Calculations on Ti₂ZrHfS₄Se₄ (space group C2/m, no. 12) with r2SCAN+D3(BJ) yield a bulk modulus of 37 GPa.
With BEEF-vdW, we obtain for a neutral In interstitial in Ca2CoIn8 (space group P4/mmm) (33-atom cell) a density of states within about 0.4 eV of the Fermi level of 0.504 states/eV per atom.
With PBE0-1/3, we obtain for PtBaS₆ (space group P1̄, no. 2) a calculated band gap of 3.69 eV.
With HISS, we obtain for W₂NbTiN₄ (space group Amm2, no. 38) a density of states within about 0.4 eV of the Fermi level of 0.215 states/eV per atom.
Calculations on Al replacing Hf (AlHf) in hexagonal HfB₂ (25% Al doping) with DFT (PBEsol) yield a density of states within about 0.4 eV of the Fermi level of 0.116 states/eV per atom.
Calculations on Ge₂Bi₂Se₅(010) surface (space group Cm, no. 8) (11.5 Å slab) with DFT (r2SCAN) yield an electron affinity of 3.75 eV.
Calculations on Co₆W₇(101̄1) surface (space group R3̄m, no. 166) (12.2 Å slab) with r2SCAN+rVV10 yield a work function of 4.71 eV.
With r2SCAN+rVV10, we obtain for Al₆FeGe₂(101̄0) surface (space group P6̄2m, no. 189) (5.8 Å slab) a work function of 4.17 eV.
Calculations on Na replacing Sr (NaSr) (next to 3 Au and 4 Cu) in CuAuSr₂ (space group P2₁/m, no. 11) (1/16 substitution) with WC yield a density of states within about 0.4 eV of the Fermi level of 0.485 states/eV per atom.
With B1WC, we obtain for Mn replacing Rh (MnRh) in RhAgCaH₆ (space group F4̄3m, no. 216) (1/4 substitution) (remark: doubtful) a calculated widest gap near the Fermi level of 2.076 eV.
Calculations on NaCsPH(112̄0) surface (space group P3m1, no. 156) (15.2 Å slab) with hybrid DFT (HSE06) yield a distance between the film's outermost nuclei of 13.58 Å and a shortest distance between two atoms of 1.438 Å.
With r2SCAN+SOC, we obtain for Pd replacing Zr (PdZr) in 1T-ZrTe₂ (space group P3̄m1, no. 164) (1/9 substitution) a density of states within about 0.4 eV of the Fermi level of 0.321 states/eV per atom.